## ScPtGa [Pnma]
r²SCAN+SOC + Boltzmann transport results
remark: the same calculation in r2SCAN missed its lab check
phonon-limited electron mean free path at 295 K along the a axis, calculated as ρλ divided by the phonon-limited resistivity: 4.23 nm
phonon-limited electron mean free path at 295 K along the b axis, calculated as ρλ divided by the phonon-limited resistivity: 4.91 nm
phonon-limited electron mean free path at 295 K along the c axis, calculated as ρλ divided by the phonon-limited resistivity: 5.38 nm
current-weighted electron mean free path along the a axis at 295 K: 4.79 nm
current-weighted electron mean free path along the b axis at 295 K: 5.26 nm
electron mean free path along [001], weighted by contribution to the current, at 295 K: 6.10 nm